DFT results

At the r²SCAN level, Sn7GeSi4C4 in Cm shows an average volume per atom of 18.5 A^3/atom.
According to vdW-DF-cx, Ga4TeSe3 in P3m1 has a calculated largest gap near E$_{F}$ of 0.449 eV and a calculated E$_{gap}$ (HOMO-LUMO) of 0.449 eV.
At the PBEsol level, an aluminum substitutional on silicon (site 2 of 2) in monoclinic Y$_{2}$Si$_{2}$O$_{7}$ in P2$_{1}$/m (1 out of 8) shows a highest spin magnetic moment among all atomic sites of 0.104 μ_B.
At the r²SCAN level, the (100) surface of ZrSiS in P4/nmm (16.0 Å film) shows an avg. NN distance r$_{NN}$ of 2.577 Å, a vertical distance between the film's topmost and bottommost nuclei of 14.40 Å and a separation of the closest pair of atoms of 2.450 Å.